Calculated properties

1. scandium aluminum indium nitride (Sc3AlIn2N6) (No. 25): HSEsol (remark: doubtful: it includes the strain energy of another functional's geometry) mixing enthalpy with respect to Pmm2 ScInN2 and Pmm2 ScAlN2 44.99 meV atom⁻¹